DFT results

Crystal & Space group & Theory & Result \\
\hline
orthorhombic Li₂BaMg₁₀ & Fmmm, orthorhombic & DFT (r2SCAN) & r2SCAN London penetration depth λ_L in the clean limit, including any SOC correction 55 nm; coherence length ξ of the defect-free superconductor from r2SCAN, with any correction for spin-orbit interaction 2459 nm; r2SCAN λ⟨ω²⟩ with spin-orbit correction where applied 154 meV²; logarithmic moment ω_log of the Eliashberg spectral function at the r2SCAN level, after any spin-orbit correction 15.4 meV; μ₀H_c(0 K) 2 mT \\
NaSc2S3 & P63/mmc & DFT (r2SCAN) & r2SCAN London penetration depth λ_L in the clean limit, including any SOC correction 75 nm; coherence length ξ of the defect-free superconductor from r2SCAN, with any correction for spin-orbit interaction 2481 nm; r2SCAN λ⟨ω²⟩ with spin-orbit correction where applied 222 meV²; logarithmic moment ω_log of the Eliashberg spectral function at the r2SCAN level, after any spin-orbit correction 22.0 meV \\
tetragonal Ba₂Zn & I4/mmm, tetragonal & DFT (r2SCAN) & r2SCAN London penetration depth λ_L in the clean limit, including any SOC correction 68 nm; coherence length ξ of the defect-free superconductor from r2SCAN, with any correction for spin-orbit interaction 757 nm; r2SCAN λ⟨ω²⟩ with spin-orbit correction where applied 36 meV²; logarithmic moment ω_log of the Eliashberg spectral function at the r2SCAN level, after any spin-orbit correction 7.6 meV \\
orthorhombic Zr₄C₃O & Cmmm, orthorhombic & DFT (r2SCAN) & r2SCAN London penetration depth λ_L in the clean limit, including any SOC correction 48 nm; coherence length ξ of the defect-free superconductor from r2SCAN, with any correction for spin-orbit interaction 1139 nm; r2SCAN λ⟨ω²⟩ with spin-orbit correction where applied 867 meV²; logarithmic moment ω_log of the Eliashberg spectral function at the r2SCAN level, after any spin-orbit correction 37.4 meV \\
orthorhombic La₃NiGa₁₀ & Pmmm, orthorhombic & DFT (r2SCAN) & r2SCAN London penetration depth λ_L in the clean limit, including any SOC correction 71 nm; coherence length ξ of the defect-free superconductor from r2SCAN, with any correction for spin-orbit interaction 1224 nm; electron–phonon coupling constant times mean square phonon energy 80.5 meV²; logarithmic moment ω_log of the Eliashberg spectral function at the r2SCAN level, after any spin-orbit correction 10.1 meV \\
orthorhombic HoRu₂SiC & Cmcm, orthorhombic & DFT (r2SCAN) & r2SCAN London penetration depth λ_L in the clean limit, including any SOC correction 68 nm; coherence length ξ of the defect-free superconductor from r2SCAN, with any correction for spin-orbit interaction 925 nm; r2SCAN λ⟨ω²⟩ with spin-orbit correction where applied 421 meV²; logarithmic moment ω_log of the Eliashberg spectral function at the r2SCAN level, after any spin-orbit correction 22.1 meV; clean-limit depairing current density 2 MA/cm² \\
tetragonal LiBa₂In₇ & P4̄m2, tetragonal & DFT (r2SCAN) & r2SCAN London penetration depth λ_L in the clean limit, including any SOC correction 72 nm; coherence length ξ of the defect-free superconductor from r2SCAN, with any correction for spin-orbit interaction 1126 nm; r2SCAN λ⟨ω²⟩ with spin-orbit correction where applied 64 meV²; logarithmic moment ω_log of the Eliashberg spectral function at the r2SCAN level, after any spin-orbit correction 7.5 meV \\
hexagonal SrPd₂Zn₃ & P6/mmm, hexagonal & DFT (r2SCAN) & r2SCAN London penetration depth λ_L in the clean limit, including any SOC correction 38 nm; coherence length ξ of the defect-free superconductor from r2SCAN, with any correction for spin-orbit interaction 3448 nm; r2SCAN λ⟨ω²⟩ with spin-orbit correction where applied 71 meV²; logarithmic moment ω_log of the Eliashberg spectral function at the r2SCAN level, after any spin-orbit correction 11.9 meV \\
La3Al4Si6 & P-3m1 & DFT (r2SCAN) & r2SCAN London penetration depth λ_L in the clean limit, including any SOC correction 62 nm; coherence length ξ of the defect-free superconductor from r2SCAN, with any correction for spin-orbit interaction 2272 nm; r2SCAN λ⟨ω²⟩ with spin-orbit correction where applied 297 meV²; logarithmic moment ω_log of the Eliashberg spectral function at the r2SCAN level, after any spin-orbit correction 21.1 meV \\
monoclinic Ca₂AgGa₃ & Cm, monoclinic & DFT (r2SCAN) & r2SCAN London penetration depth λ_L in the clean limit, including any SOC correction 58 nm; coherence length ξ of the defect-free superconductor from r2SCAN, with any correction for spin-orbit interaction 1352 nm; r2SCAN λ⟨ω²⟩ with spin-orbit correction where applied 99 meV²; logarithmic moment ω_log of the Eliashberg spectral function at the r2SCAN level, after any spin-orbit correction 12.6 meV \\
Sm-type elemental lithium & - & DFT (r2SCAN) & r2SCAN London penetration depth λ_L in the clean limit, including any SOC correction 34 nm; coherence length ξ of the defect-free superconductor from r2SCAN, with any correction for spin-orbit interaction 5306 nm; r2SCAN λ⟨ω²⟩ with spin-orbit correction where applied 230 meV²; logarithmic moment ω_log of the Eliashberg spectral function at the r2SCAN level, after any spin-orbit correction 20.6 meV \\
orthorhombic Y₃In₅ & Cmcm, orthorhombic & DFT (r2SCAN) & r2SCAN London penetration depth λ_L in the clean limit, including any SOC correction 72 nm; coherence length ξ of the defect-free superconductor from r2SCAN, with any correction for spin-orbit interaction 4275 nm; electron–phonon coupling constant times mean square phonon energy 60.1 meV²; logarithmic moment ω_log of the Eliashberg spectral function at the r2SCAN level, after any spin-orbit correction 10.4 meV \\
SrPd5 & P6/mmm & DFT (r2SCAN) & r2SCAN London penetration depth λ_L in the clean limit, including any SOC correction 50 nm; coherence length ξ of the defect-free superconductor from r2SCAN, with any correction for spin-orbit interaction 3804 nm; electron–phonon coupling constant times mean square phonon energy 62.6 meV²; logarithmic moment ω_log of the Eliashberg spectral function at the r2SCAN level, after any spin-orbit correction 10.5 meV \\
rhombohedral Sr₄In₃ & R3̄, rhombohedral & DFT (r2SCAN) & r2SCAN London penetration depth λ_L in the clean limit, including any SOC correction 109 nm; coherence length ξ of the defect-free superconductor from r2SCAN, with any correction for spin-orbit interaction 345 nm; r2SCAN λ⟨ω²⟩ with spin-orbit correction where applied 38 meV²; logarithmic moment ω_log of the Eliashberg spectral function at the r2SCAN level, after any spin-orbit correction 5.7 meV; clean-limit depairing current density 2.47 MA/cm² \\
AlB2-type ScB2 & P6/mmm & DFT (r2SCAN) & r2SCAN London penetration depth λ_L in the clean limit, including any SOC correction 41 nm; coherence length ξ of the defect-free superconductor from r2SCAN, with any correction for spin-orbit interaction 6564 nm; r2SCAN λ⟨ω²⟩ with spin-orbit correction where applied 1171 meV²; logarithmic moment ω_log of the Eliashberg spectral function at the r2SCAN level, after any spin-orbit correction 53.6 meV \\
Zr₂AlN MAX phase & - & DFT (r2SCAN) & r2SCAN London penetration depth λ_L in the clean limit, including any SOC correction 57 nm; coherence length ξ of the defect-free superconductor from r2SCAN, with any correction for spin-orbit interaction 1819 nm; r2SCAN λ⟨ω²⟩ with spin-orbit correction where applied 367 meV²; logarithmic moment ω_log of the Eliashberg spectral function at the r2SCAN level, after any spin-orbit correction 24.4 meV \\